DFT results

tetragonal Fe6Zn2C (P4/mmm, No. 123) was studied in r2SCAN, where its C_abs/V of a small sphere in water (400–700 nm) equals 17 μm²/μm³ and its C_abs/V of a small sphere in water (700–1350 nm) equals 5.0 μm²/μm³.